Computed values

With PET-OMAD-S (machine-learned potential), we obtain for tetragonal PbTiS3 [P4mm, #99] (remark: doubtful: it relaxed to a cell whose proportions differ from the given one's by over 8%) a cell volume per atom of 22.4 Å³/atom. Calculations on ScZrV2Sb2 [I4mm] with r²SCAN yield a density of states within about 0.2 eV of the Fermi energy of 0.529 states/eV per atom. With r²SCAN, we obtain for W3SnS7Se [P3m1] (remark: doubtful: it includes the strain energy of another functional's geometry) a ΔHf of -0.62 eV per atom. Calculations on GeSiC2 [P-6m2] (+0.5% uniaxial strain along [11-20]) with r2SCAN+D3(BJ) yield a calculated smallest direct gap of 1.901 eV. Calculations on tetragonal LaIrSn3 [I4mm, #107] with HSE (remark: without LO-TO splitting) yield an ω_max(Γ) of 223 cm^-1. With LDA, we obtain for monoclinic CdZnAl2In2O8 [Cm, #8] (remark: doubtful: it includes the strain energy of another functional's geometry) a ΔE_mix vs. R3m CdZnIn4O8 and R3m CdZnAl4O8 of 71.32 meV atom⁻¹. With HSE, we obtain for rhombohedral rubidium magnesium hydride (RbMgH3) [R-3m, #166] a calculated band-gap energy of 3.82 eV. Calculations on hexagonal LaPdSi [P-6m2, #187] with HSE yield a Debye characteristic temperature from elastic data of 229.3 K. Calculations on monoclinic Cs5K3S2Se2 [Cm, #8] (under uniaxial strain of +1.2% in the [100] direction) with GGA-PBEsol yield a strain-induced change in total energy of 0.236 meV atom⁻¹ and an axial stress under uniaxial loading (tensile positive) of 0.150 GPa. Calculations on HfTiGe2C4 [P3m1] with PET-MAD-S 1.6+D3(BJ) (machine-learned potential) yield a Voigt–Reuss–Hill shear modulus of 61.30 GPa, an E_Hill of 161.6 GPa, a C11 of 280.8 GPa, a C12 of 90.24 GPa, a C13 of 71.23 GPa and a C33 of 304.7 GPa. With r²SCAN, we obtain for TiZnBi [I4/mmm] (+1.8% shear strain between [110] and [001]) a density of states within about 0.2 eV of the Fermi energy of 0.567 states/eV per atom, a strain-induced change in total energy of 0.946 meV atom⁻¹ and a τ_shear of 0.824 GPa. With PBEsol+SOC, we obtain for rhombohedral Na4RaP2 [R-3m, #166] (remark: doubtful: it includes the strain energy of another functional's geometry) a ΔHf of -0.47 eV per atom.